GePdY$_2$ (110) (P2$_1$/m, no. 11), 10.0-Å-thick slab | GGA-PBEsol | work function Φ: 4.3 eV
AuSn (110) (Pm$\bar{3}$m, no. 221), 14.8-Å-thick slab | LDA | work function Φ: 4.6 eV
ZrMoS2Te2 (Cm), sheet, 1 layer | r2SCAN+rVV10 (remark: doubtful) | work function Φ: 5.8 eV
CrAl3 (P63/mmc), (0001) surface, 6.8 Å film | LDA | work function Φ: 4.6 eV